{"formula": "monoclinic O7PVZn2", "sg": "Cm, no. 8", "xc": "r2SCAN with spin–orbit coupling", "r²SCAN energy gap with spin-orbit interaction [eV]": 2.65}
{"formula": "monoclinic GeHfO5Pb", "sg": "C2/c, no. 15", "xc": "r2SCAN with spin–orbit coupling", "r²SCAN energy gap with spin-orbit interaction [eV]": 3.27}